DFT (PBE) predicts that LiCuInGaO4 [P3m1] (remark: doubtful: the cell and its end members may not have kept one structure) has an energy of mixing from Cu2InGaO4 and Li2InGaO4 in the P-3m1 structure of -0.270 meV/atom.